VOCl (space group Pmmn), sheet, 2 layers
functional: LDA+U
total magnetic moment per atom: 0.67 Bohr magnetons per atom

Zr4CrZn3(110) (space group No. 123), slab thickness = 4.6 Å
functional: HISS
total magnetic moment per atom: 0.28 Bohr magnetons per atom